## zinc-blende gallium monoarsenide [F-43m, #216], Pt incorporated on the Ga sublattice (Pt<sub>Ga</sub>), overall spin moment 1 μB when the defect charge is 0, 0 μB when it is -1
DFT-r2SCAN results
remark: the spin is unsure; a lower electronic state was found; such energies were too low in their lab check
vertical emission energy for radiative electron capture at charge state 0: 0.23 eV
E<sub>abs</sub> for electron photoemission to the conduction band from q = -1 (vertical): 0.52 eV
vertical optical emission energy, defect to valence band, charge -1 before capture: 0.44 eV
vertical photoionization energy for hole emission from charge state 0: 0.73 eV

## BF<sub>3</sub>/fluorinated rutile-TiO<sub>2</sub>(110) (F_t 5.2 nm⁻², F_br 5.2 nm⁻²), molecular adsorption, coverage 0.87 nm⁻²
r²SCAN+rVV10 results
remark: the surface is metastable, as it has a lower form
total Bader charge summed over the adsorbate atoms, net of nuclear charge: -0.01 e
ΔE<sub>vac</sub> on adsorption: 0.12 eV

## a-Si<sub>3</sub>N<sub>4</sub> with 4.3 NH<sub>2</sub>/nm² and 4.3 NH/nm², reaction N-H* + Zr(NMe2)4 → N-Zr(NMe2)3* + HNMe2 (Zr(NMe2)4 = tetrakis(dimethylamido)zirconium), surface cell area 1.16 nm², p = 10 Pa
transition-state theory on rev-vdW-DF2//r²SCAN+rVV10 results
remark: this method missed its lab check on sticking probabilities; crowded by its periodic images; its edge-sharing tetrahedra may be unusually reactive; one patch of a glass that a learned potential made; the slab has a lower form
Arrhenius E<sub>a</sub> of the reaction from the adsorbed state at 250 °C: 0.26 eV
log10 of the rate constant from the adsorbed state in s⁻¹ at 250 °C: 8.0
log10 of the fraction of impinging molecules that react at 250 °C: -4.3

## Al<sub>3</sub>N<sub>4</sub>Y [Cm, #8], Mo incorporated on the Al sublattice (Mo<sub>Al</sub>), atomically ordered alloy, substitution at the 2a Wyckoff site, 4 neighbouring N atoms, average site–N distance 1.95 Å
DFT-HSE06 results
remark: less sure for a partly filled d or f shell; the host's gap may be too narrow
(3+/2+) level relative to the valence band maximum: 1.23 eV
(3+/2+) level's depth below the conduction band minimum: 2.51 eV
(2+/1+) level relative to the valence band maximum: 2.06 eV
(2+/1+) level's depth below the conduction band minimum: 1.68 eV
(1+/0) level relative to the valence band maximum: 2.94 eV
(1+/0) level's depth below the conduction band minimum: 0.80 eV

## a free-standing (001) film of 8 cation layers cut from tetragonal (P42/nmc) HfO2, indexed on a 3.6 × 3.6 × 5.2 Å cell, with 2 H2O taken up on each face per 25 Å² cell
r²SCAN+rVV10 results
remark: not checked against measurements; it may have no barrier to the lower form; only metastable
mean interplanar spacing of cation planes 1 and 2 over both film surfaces, indexed from each surface inwards: 2.548 angstrom
mean interplanar spacing of cation planes 2 and 3 over both film surfaces, indexed from each surface inwards: 2.553 angstrom
mean interplanar spacing of cation planes 3 and 4 over both film surfaces, indexed from each surface inwards: 2.564 angstrom
mean interplanar spacing of cation planes 4 and 5 over both film surfaces, indexed from each surface inwards: 2.567 angstrom

## the gas-phase dissociation HfCpCl2⁺ → HfCpCl⁺ + Cl
ωB97M-V//ωB97X-D3(BJ) results
remark: not checked against measurements
dissociation energy D_0: 5.01 eV

## amorphous InGaZnO<sub>4</sub> (a-InGaZnO<sub>4</sub>), Zn atom (neighbours O at 1.90, 2.11, 2.12, 2.14 and 2.18 Å; nearest metal Ga at 2.82 Å), non-defective cell, melt-quench realization 2
DFT-r2SCAN results
remark: not checked against measurements; a learned potential made the glass
Zn 1s XPS binding energy shift (initial-state approximation) referenced to the mean of all Zn sites in the defect-free film: 0.04 eV

## surface reaction CH<sub>3</sub>CH<sub>2</sub>CH<sub>2</sub>_ads → CH<sub>3</sub>CH<sub>2</sub>CH_ads + H_ads on single-crystal Ru(10-15)
rev-vdW-DF2 results
r(C···H) of the scissile bond in the transition structure: 1.62 angstrom
abs(ν<sub>imag</sub>) at the TS, rigid slab: 822 1/cm
Bader charge on the adsorbate in the transition state (net): -0.31 e
zero-point energy correction to the forward activation energy: -0.09 eV

## α-cristobalite SiO2(101) with 4.9 single silanols per nm², etch step (*O)3Si(CH3) + HCl(g) → (*O)2SiCl(CH3) + *OH (HCl breaking the Si-O back bond), 1.63 nm² cell
transition-state theory on RPBE//r²SCAN+rVV10 results
remark: r2SCAN+rVV10 missed its lab check on barriers
log₁₀ of the barrier-crossing rate (s⁻¹ per free site) from the gas phase at 25 °C and 1 Torr: -29.9
log₁₀ of the barrier-crossing rate (s⁻¹ per free site) from the gas phase at 250 °C and 1 Torr: -16.2
log₁₀ of the barrier-crossing rate (s⁻¹ per free site) from the gas phase at 600 °C and 1 Torr: -8.7

## a-WO<sub>3</sub> surface (4.1 OH nm⁻²) representing the native oxide of tungsten, reaction O-[C3H9Si]* + Ru(EtCp)2 → O-Ru(EtCp)* + [C3H9Si]EtCp (Ru(EtCp)2 = bis(ethylcyclopentadienyl)ruthenium) at a full inhibitor layer of (dimethylamino)trimethylsilane (bound by SiMe3(NMe2) + H* → SiC3H9* + C2H7N; 2.7 per nm²), surface cell area 1.46 nm², p = 10 Pa
transition-state theory on rev-vdW-DF2//r²SCAN+rVV10 results
remark: not checked against measurements; from a constrained structure, not a true saddle; one patch of a glass that a learned potential made; the final products' energy is unknown; with estimated vibrations
log10 of the net turnover frequency in s⁻¹ at 150 °C, neglecting competing reactions: -54.7
log10 of the net turnover frequency in s⁻¹ at 250 °C, neglecting competing reactions: -44.5
log10 of the net turnover frequency in s⁻¹ at 350 °C, neglecting competing reactions: -37.5

## amorphous multicomponent oxide with In, Ga and Zn cations in a mole ratio of 1:1:4, In atom (bonded to 5 O; 2.62 Å from the defect) at an O vacancy (charge +2; the missing O was bonded to 2 In, 1 Ga and 1 Zn; nearest metals In at 1.9 Å, Zn at 2.0 Å, Ga at 2.4 Å, In at 2.6 Å and Zn at 3.2 Å)
LAK on r²SCAN geometries results
remark: such values missed their lab check, which had only other elements; a learned potential made the glass
¹¹⁵In quadrupolar coupling constant C_Q: -458 MHz

## the reactant complex of the gas-phase protolysis BCl3 + HCOOH → BCl2OCHO + HCl, singlet
ωB97X-D3(BJ) results
ΔS(298 K, 1 bar) relative to separated reactants: -163.3 J/(mol K)
sum of Hirshfeld charges on the atoms of the first reactant: -0.33 e